Calculated properties

| Compound | Symmetry | Case | Theory | Remark | Formation energy [eV/atom] | observed |
|---|---|---|---|---|---|---|
| Pb5Se4Te | P-6m2 | - | DFT (PBEsol) | - | -0.4 | - |
| Ag3AlF8 | C222 | - | PET-MAD-S 1.6 (machine-learned potential) | - | -2.1 | - |
| IrNi3Ti6Al2 | P3m1 | - | DFT (r2SCAN) | doubtful: it includes the strain energy of another functional's geometry | -0.4 | - |
| TaPt6Ga | P4/mmm | - | DFT (r2SCAN) | - | -0.6 | - |
| CuSnSb | F-43m | - | RPA@r2SCAN | - | 0.1 | - |
| MgErCu2 | Fm-3m | - | PET-OMat-S (machine-learned potential) | not the ground state | -0.2 | - |
| wurtzite magnesium sulphide | P6_3mc | hexagonal wurtzite as starting point | DFT (r2SCAN) | - | -1.7 | MgS (Fm-3m): formation enthalpy -346 kJ/mol (298.15 K) |
| In3Ga2Sb5 | I-4m2 | - | DFT (r2SCAN) | - | -0.2 | - |